At the r2SCAN on HSE06 geometries level, a complex of a F dopant on an O site and a Hf dopant on a Zr site in monoclinic zirconium oxide (charge 0, spin 1/2, on the O site with 3 Zr at a mean 2.09 Å, about C1 symmetry, nucleus: Zr with 6 O at 2.12 to 2.26 Å and 1 F at 2.23 Å, with the most spin) (remark: not checked against measurements) shows a ⁹¹Zr quadrupole coupling constant C_Q of -35.5 MHz.
According to DFT-HSE06, a single Ge vacancy in the near-interface region of Al2O3 on (001)-oriented Ge (on the Ge side, 3.3 Å from interface 1 (Al2O3 on the top (001) face of Ge), site with 4 Ge nearest neighbors) (remark: one site in one model; the defect moves or rebonds away from this site; its rebonding leaves an atom further out short of a bond; not converged with the cell's size; a charge may be bound only by the small cell; this method missed its lab check; includes rebonding) has a vertical transition level relative to the Ge valence band maximum, q = -1 → -2 of 0.70 eV, an ionic relaxation energy in charge state -2 after a vertical transition from charge state -1 of 0.22 eV, a vertical transition level relative to the Ge valence band maximum, q = -2 → -1 of -0.17 eV, an ionic relaxation energy in charge state -1 after a vertical transition from charge state -2 of 0.65 eV and a ΔQ (-1/-2) of 23.3 amu^½ Å.
At the DD-PBE0 level, H interstitial in amorphous In-Ga-Zn-O (In:Ga:Zn = 10:1:1) (177-atom supercell, sample 3, E_F at the CBM, referenced to ½H2) (remark: a learned potential made the glass; not checked against measurements; includes a lasting rearrangement of the glass) shows a formation energy of a hydroxyl with two nearby trapped electrons at the most stable site in charge state -1 of 0.39 eV.
According to ωB97M-V//ωB97X-D3(BJ), the gas-phase dissociation MnCp(CO)(PF3)⁻ → MnCp(CO) + PF3⁻ (remark: not checked against measurements) has an energy change on dissociation at 0 K of 2.68 eV.